Computed values

Task: estimate the LDA on r²SCAN+rVV10 geometries result for an isolated slab with 8 metal-atom layers built from bulk P42/nmc Hf₀.₅Zr₀.₅O₂ in the (112) orientation (Miller indices referred to a 3.6 × 3.6 × 5.2 Å cell, alternating Hf and Zr planes, 1 NH₃ adsorbed per 37 Å² cell on each surface) (remark: not checked against measurements; it may have no barrier to the lower form; only metastable).
Answer: specific surface energy (mean of both faces, relative to the crystal and free NH3 at 0 K) 1.07 J/m2 and energy above the monoclinic bulk (space group P21/c), with NH₃ referenced to the free molecule at 0 K 390.4 meV per cation

Q: What does r²SCAN+rVV10 give for a free-standing (01-11) film of 6 cation layers cut from hexagonal (P-3m1) La2O3 (indexed on a 3.9 × 3.9 × 6.1 Å cell, 2×1 cell, with 2 × (O added as a peroxide) on each face per 55 Å² cell) (remark: not checked against measurements)?
A: The specific surface energy (mean of both faces, relative to the crystal and free O2 at 0 K) is 0.68 J/m2, the energy with respect to hexagonal bulk (P-3m1) and isolated O₂ molecules at 0 K is 193.5 meV per cation, the E_ads per O bound as peroxide (vs. bare film + O₂, negative if favorable) is -0.431 eV, the unsigned vacuum potential jump ΔV_vac between opposite faces is 0.00 eV and the ΔIP vs. bare film (bulk VBM reference, mean of both surfaces) is 0.93 eV.

Task: estimate the r²SCAN on r²SCAN+rVV10 geometries result for a freestanding (111)-oriented nonpolar Pbcn ZrO₂ thin film with a thickness of 3 cation layers (indexing cell: 5.0 × 5.6 × 5.2 Å, adsorbates: none) (remark: not checked against measurements; the Pbcn crystal isn't quite a minimum; it may have no barrier to the lower form; only metastable).
Answer: specific surface energy (mean of both faces) 1.45 J/m2, energy with respect to the bulk monoclinic (P21/c) phase 854.8 meV per cation and unsigned vacuum potential jump ΔV_vac between opposite faces 0.46 eV

Q: What does r²SCAN+rVV10 give for a vacuum-separated HfO₂ (111) slab containing 10 cation planes and constructed from the non-centrosymmetric orthorhombic structure (space group Pca2_1) (c as the polar axis, uptake of 4 H₂O per surface plus transfer of 1 H⁺ from the positive to the negative surface, cell area 45 Å²) (remark: not checked against measurements)?
A: The specific surface energy (mean of both faces, relative to the crystal and free H2O at 0 K) is -0.29 J/m2, the energy above the monoclinic bulk (space group P21/c), with H₂O referenced to the free molecule at 0 K is 3.8 meV per cation, the polymorph energy of the bulk from which the slab was cut, measured from the monoclinic (P21/c) bulk is 44.8 meV per cation and the H₂O adsorption energy per cell relative to the bare film (negative = favorable) is -12.621 eV.

Q: What does RPBE on rescaled PBEsol geometries give for the (332) surface of TiN in Fm-3m (unreconstructed, vicinal to Ti-ended (111), second lowest-energy edge termination in PBEsol at midway chemical potentials, whose least coordinated atom is Ti with 2 neighbours, with 0.33 fewer N atoms per period than the crystal and its terraces would have) (remark: not checked against measurements)?
A: The specific surface energy (chemical potentials midway between the pure elements' limits) is 3.34 J/m2.